Simulation summary

When In4N3P (No. 8) is calculated with PET-MAD-S 1.6 (machine-learned potential), the V/N is 17.7 Å3/atom.